Simulation summary

BEEF-vdW gives Cs2LaRuO6 [Fm-3m] a density of states within about 0.2 eV of the Fermi level of 0.673 states/eV per atom.
r2SCAN predicts that InSbTe2 [Imma] (remark: doubtful: the average over energy may be far from the value at the Fermi level itself, and can even change the other way) has a density of states within about 0.4 eV of the Fermi level of 0.358 states/eV per atom.
PBEsol+DMFT gives MgMnTeO6 [P312] (at 2 GPa) (remark: not the ground state) a calculated band gap of 2.52 eV.
PBEsol gives Ag3Cd2PO6 [C2/m] a mean electron mass of 0.33 electron masses.